Simulation summary

- aqueous [Ta(C4H3O5)(OH)3]⁻, distorted octahedral, singlet, ligand bound by 1 alcohol O and 2 carboxyl O; ligand, in any protonation state: L-malate: ωB97M-V/SMD//B3LYP-D4 with no outer waters partial charge on Ta from IAO population analysis 1.98 e, intrinsic atomic orbital charge on the L-malate ligand -1.82 e, average OH ligand charge (IAO) -0.39 e, IAO charge on the most positive H 0.419 e